## O interstitial near the amorphous HfO2/amorphous In3GaZn2O8 interface, depth 1.4 Å in a-HfO2 from interface 2, q = 0: 2 Hf and 1 O neighbours, q = -2: 2 Hf and 1 Zn neighbours
HISS results
remark: one site in one model; one charge is only metastable; the defect moves or rebonds away from this site; not converged with the cell's size; the same calculation in HSE06 missed its lab check
transition level above valence band of amorphous In3GaZn2O8 (0/-1): 3.41 eV